{"compound": "C7H8BNO2", "space_group": "P212121", "method": "r2SCAN+rVV10 shifted to the HSE06 gap", "refractive index at long wavelengths": 1.69, "electronic permittivity": 2.87, "refractive index at 589 nm": 1.72, "birefringence at long wavelengths": 0.111, "birefringence at 589 nm": 0.123, "Abbe number": 33}
{"compound": "PrGdCl3", "space_group": "C2/m", "method": "r2SCAN+rVV10 shifted to the HSE06 gap", "refractive index at long wavelengths": 2.74, "electronic permittivity": 7.50, "refractive index at 589 nm": 3.17, "birefringence at long wavelengths": 0.378, "birefringence at 589 nm": 1.973, "onset of direct absorption at 1 per μm [eV]": 1.26}
{"compound": "NbSe2Br2", "space_group": "C2/m", "method": "r2SCAN+rVV10 shifted to the HSE06 gap", "refractive index at long wavelengths": 2.63, "electronic permittivity": 6.90, "refractive index at 589 nm": 2.86, "birefringence at long wavelengths": 0.246, "birefringence at 589 nm": 0.352, "onset of direct absorption at 1 per μm [eV]": 1.83}
{"compound": "Cs2Tl3InBr6", "space_group": "C2/m", "method": "r2SCAN+rVV10 shifted to the HSE06 gap", "refractive index at long wavelengths": 2.00, "electronic permittivity": 4.00, "refractive index at 589 nm": 2.09, "birefringence at long wavelengths": 0.010, "birefringence at 589 nm": 0.012, "Abbe number": 13}
{"compound": "FrNaHgSe2", "space_group": "Cmme", "method": "r2SCAN+rVV10 shifted to the HSE06 gap", "refractive index at long wavelengths": 2.19, "electronic permittivity": 4.78, "refractive index at 589 nm": 2.32, "birefringence at long wavelengths": 0.231, "birefringence at 589 nm": 0.282, "Abbe number": 11}
{"compound": "MoFeGe", "space_group": "F-43m", "method": "r2SCAN shifted to the HSE06 gap", "refractive index at long wavelengths": 5.25, "electronic permittivity": 27.6, "refractive index at 589 nm": 8.51, "onset of direct absorption at 1 per μm [eV]": 1.33, "calculated onset above band gap [eV]": 0.78, "onset of direct absorption at 10 per μm [eV]": 1.69}
{"compound": "Bi3PS3", "space_group": "P21/m", "method": "r2SCAN+rVV10 shifted to the HSE06 gap", "refractive index at long wavelengths": 4.55, "electronic permittivity": 20.7, "refractive index at 589 nm": 5.03, "birefringence at long wavelengths": 1.266, "birefringence at 589 nm": 0.395, "onset of direct absorption at 1 per μm [eV]": 0.95}
{"compound": "CaTiN2", "space_group": "Pmmn", "method": "r2SCAN shifted to the HSE06 gap", "refractive index at long wavelengths": 2.63, "electronic permittivity": 6.90, "refractive index at 589 nm": 2.91, "birefringence at long wavelengths": 0.116, "birefringence at 589 nm": 0.131, "onset of direct absorption at 1 per μm [eV]": 1.88}